DFT (r2SCAN) predicts that V12FeGe3 in Pmmm has a ρλ product along the least favorable axis of 18.6 ×10⁻¹⁶ Ω m² and a transport spin polarization P$_{t}$ of -16 %.

DFT (r2SCAN) predicts that Ag5In in C2/m has a ρλ product along the least favorable axis of 10.8 ×10⁻¹⁶ Ω m².